Simulation summary

Calculations on a R-3c GaBO3(10-14)/Fm-3m CaO(100) junction with r²SCAN+rVV10 yield a W_sep of 0.942 J/m², a d_min (film–substrate) of 1.52 Å and an interface dipole potential of 1.23 eV.

Calculations on P6/mmm Li3N(10-10) on Pm-3m BaSnO3(100) with r²SCAN+rVV10 with HSE06 band edges yield a valence band discontinuity ΔEv (positive if higher in the film) of 2.33 eV and a conduction band discontinuity ΔEc (positive if higher in the film) of 1.75 eV.

With r2SCAN, we obtain for MnSi on amorphous HfSiO4 (remark: a learned potential made the glass; this method failed a lab check: effective work function on HfO₂) an EWF of 4.53 eV.

Calculations on a P-62m Pd2Si(10-10)/Im-3m Cs(110) junction with r²SCAN+rVV10 yield a W_sep of 1.03 J/m², a d_min (film–substrate) of 3.29 Å and a Φ(film) − Φ(substrate) of 2.60 eV.